Within HSE06, H at an interstitial site in HfSiO$_4$ (hafnium(IV) silicate) [I4$_1$/amd] (charge 0, spin 1/2, about C2 symmetry, nucleus: Hf with 8 O at 2.11 to 2.26 Å, 4.14 Å from the atom with the most spin, mean of 2 alike) (remark: this charge is never the stable one; the isotropic part lacks core polarization) is found to have a smallest-magnitude principal value of the ¹⁷⁷Hf hyperfine tensor of 11.6 MHz, a principal component of A(¹⁷⁷Hf) with the second-largest magnitude of 11.6 MHz and a largest-magnitude principal value of the ¹⁷⁷Hf hyperfine tensor of 14.7 MHz.
A substitutional Al atom next to a substitutional Bi atom in Si (elemental silicon) (charge 0, atom: Si with 3 Si at 2.34 Å and 1 Al at 2.39 Å, 2.4 Å from the defect) was studied in r²SCAN ΔSCF (remark: such values missed their lab check; one k-point can split like atoms by about 0.3 eV; the frozen core may make Si's shifts 10 to 20% too large), where its Si 2p core-level binding energy shift from the defect-free crystal equals -0.52 eV, its initial-state contribution to the Si 2p core-level shift relative to the perfect crystal equals -0.52 eV and its core-hole screening component of the silicon 2p XPS chemical shift vs. the defect-free crystal equals 0.00 eV.
Within HSE06, F_O in a-Al$_2$O$_3$ between tungsten electrodes with (110) surfaces (interface 1, 1.9 Å from the electrode's outermost plane, site bonded to 1 Al and 3 W, 8.8×10¹³ /cm²) (remark: one site in one model; only its sign was checked against measurements) is found to have a shift in electron barrier height (positive if the EWF increases) of -0.13 eV.
Within ωB97M-V//ωB97X-D3(BJ), the gas-phase dissociation CH2FCF2⁻ (in loosely held pieces) → CH2=CF2 + F⁻ (parent molecule: 1,1,2-trifluoroethyl radical) (remark: not checked against measurements) is found to have an energy change on dissociation at 0 K of 0.82 eV.
gallium-doped tetragonal ZrO$_2$ (space group P42/nmc) with Ga on 6.25% of its cation sites and compensating vacancies on 1.56% of its O sites (Zr$_{30}$Ga$_2$O$_{63}$ SQS supercell, one configuration, matched to the polar phase's (111) plane at +2% biaxial strain, own lowest-energy orientation) was studied in GGA-PBEsol (remark: not checked against measurements; the tetragonal cell is distorted, and is tetragonal only on average), where its pseudocubic lattice parameter, shortest axis equals 5.093 Å, its middle pseudocubic lattice parameter equals 5.094 Å and its max(a$_{pc}$, b$_{pc}$, c$_{pc}$) equals 5.225 Å.
Within ωB97M-V/SMD//B3LYP-D4 with no outer waters and a literature proton hydration energy, the aqueous-phase deprotonation step [GeF$_3$(OH)(H$_2$O)$_2$] → [GeF$_3$(OH)$_2$]⁻ + H$_2$O + H⁺ (remark: this method missed its lab check; the method's mean absolute error on like measurements is 4.1 log units) is found to have a pKa value at 25 °C of -5.4 and a standard Gibbs free energy of reaction at 25 °C of -31.0 kJ/mol.
Within r²SCAN+rVV10, the reaction [C6H6N]* + HfCp(NMe2)3 → NMe2* + [C6H6N]Hf(C5H5)(NMe2)2 (HfCp(NMe2)3 = (cyclopentadienyl)tris(dimethylamido)hafnium) at a full inhibitor layer of aniline (bound by aniline → C6H6N* + ½ H2; 5.4 per nm²) on bare Cu(111) surface (lateral cell area: 1.48 nm²) (remark: not checked against measurements; a surface atom is drawn up, over an unknown barrier; an inhibitor lifts off the surface, over an unknown barrier; from a constrained structure, not a true saddle) is found to have a TS energy relative to separated reactants of 2.48 eV and a ΔE‡ (from the adsorbed state) of 3.12 eV.
Within ωB97M-V//ωB97X-D3(BJ), gaseous GaMe(AsH3) (name: (arsine)(methyl)gallium) (remark: not checked against measurements; more diffuse functions might bind the anion more; the ion is at best metastable) is found to have an adiabatic electron affinity E$_{ea}$ of -0.09 eV and a vertical electron detachment energy of the anion of 0.10 eV.
Within ωB97X-D3(BJ), gaseous FeBr2(CO)2 (name: dibromodicarbonyliron) is found to have a distance from the iron centre to a ligand bromine atom of 2.321 Å, a distance from the iron centre to a ligand carbon atom of 2.146 Å, a ∠Br–Fe–Br of 142 °, a Br-Fe-C bond angle (min.) of 102 °, a largest ∠Br–Fe–C of 103 ° and a ∠C–Fe–C of 100 °.
Within HSE06 on r²SCAN geometries, an In atom (neighbours O at 2.14, 2.14, 2.15, 2.18, 2.20 and 2.36 Å; nearest metal Zn at 2.99 Å; 4.17 Å from the defect) at an O vacancy holding two H (charge +1; as two H on metals; the missing O was bonded to 2 In and 1 Ga; nearest metals Ga at 1.7 Å, In at 2.1 Å, Zn at 3.1 Å, In at 3.3 Å and Zn at 3.3 Å) in a-In–Ga–Zn–O with cation ratio In:Ga:Zn = 5:1:6 (remark: a learned potential made the glass; the structure isn't a minimum in HSE06; this method's Ga and In couplings were 30 to 70% too small in two measured radicals; the isotropic part lacks core polarization; this form is never the stable one in HSE06) is found to have an a$_{iso}$(¹¹⁵In) of -23.4 MHz, a ¹¹⁵In hyperfine coupling tensor principal component (smallest in magnitude) of -19.5 MHz, an A$_{mid}$(¹¹⁵In) (hyperfine principal value of intermediate magnitude) of -25.1 MHz and a largest-magnitude principal value of the ¹¹⁵In hyperfine tensor of -25.7 MHz.
gaseous Ru(EtCp)Et(CO)2 (name: dicarbonyl(ethyl)(ethylcyclopentadienyl)ruthenium) was studied in binary-encounter-Bethe (BEB) theory on Hartree-Fock orbitals with an ωB97M-V threshold (remark: not checked against measurements; Hartree-Fock's electronic state may differ from DFT's), where its total EI cross section (50 eV) equals 28.3 Å², its total EI cross section (70 eV) equals 30.6 Å², its total EI cross section (100 eV) equals 30.3 Å², its total EI cross section (200 eV) equals 24.7 Å², its total EI cross section (500 eV) equals 14.8 Å² and its total EI cross section (1000 eV) equals 9.04 Å².
Within LDA + Kubo-Greenwood on PBEsol geometries, random substitution of molybdenum by silicon in Mo$_3$Si (trimolybdenum silicide) [Pm$\bar{3}$n] (Mo-site fraction 4%, overall site fraction 3.1/100, no phonons, direction-averaged) (remark: not checked against measurements) is found to have a residual electrical resistivity of 45.1 μΩ·cm and a residual resistivity per unit defect concentration of 14 μΩ cm per % of sites.